First-principles data

r2SCAN+rVV10 run on vanadium(V) oxide in Pnma, #62 finished: dn_avg/dP = 29.16 10⁻³ per GPa, maximum stress-optic coefficient = 28.65 per TPa, largest longitudinal-mode acousto-optic figure of merit = 57.3 10⁻¹⁵ s³/kg, largest Brillouin scattering figure of merit n⁷p²/ρv = 1601.4 10⁻⁹ m² s/kg